cubic lanthanum aluminium oxide, at 6 GPa by DFT-LDA → calculated E_gap 3.53 eV; vs measured: LaAlO3 (amorphous) at ambient pressure: band gap 5.6 eV
Rb2CsScF6 in I4/m by DFT (r2SCAN) → volume per atom 20.5 Å^3/atom
PdPtPI in P3m1 by DFT (PBE) (remark: doubtful) → average Fermi velocity 2.967 10⁵ m/s
Ga4PBi2Sb in I-42m by PBE+D3(BJ) → volume per atom 28.0 Å^3/atom
ferroelectric lithium metatantalate, -0.5% biaxial strain in the (0001) plane by DFT (PBE) → strain energy E_s 0.503 meV atom⁻¹, ⟨σ_∥⟩ (tension positive) -1.157 GPa
Fe6Co5Ni in Cmmm, +2% biaxial strain in the (100) plane, other dimensions held by DFT (PBE) → density of electronic states g(E) within roughly 0.4 eV on either side of the Fermi level 0.852 states/eV per atom, spin polarization near the Fermi level -64.68 %, largest atomic spin magnetic moment 2.823 μB, strain energy E_s 10.53 meV atom⁻¹, ⟨σ_∥⟩ (tension positive) 7.360 GPa
copper cobalt tin selenide in Fmm2, at 4.5 GPa by HSEsol → largest atomic spin magnetic moment 2.320 μB
elemental sulfur in P3_121 by PET-OMat-S (machine-learned potential) → modulus of rigidity (Hill average) 3.81 GPa, Hill Young's modulus E_H 9.32 GPa, elastic tensor component C11 2.64 GPa, elastic tensor component C12 0.07 GPa, elastic tensor component C13 0.00 GPa, elastic tensor component C33 83.22 GPa; vs measured: S (Fddd): Young's modulus 19.4 GPa; S (orthorhombic, Fddd): shear modulus 5.3 GPa (single crystal, 298 K, isotropic average)
Pt3Ag in Cmmm by DFT (PBE) (remark: doubtful) → average Fermi velocity 4.626 10⁵ m/s
Ag2YInSe4 in I-4 by DFT (r2SCAN) → volume per atom 29.2 Å^3/atom
RuAl2 in P-3m1 by DFT (PBEsol) (remark: doubtful: differences from other cells or methods may come from unequal k-meshes, smearings or other settings) → minimum optical phonon frequency ω_min at the Γ point (imaginary modes negative) 171.4 cm-1
Na2Nb2O3S3 in R3 by DFT (r2SCAN) → volume per atom 16.6 Å^3/atom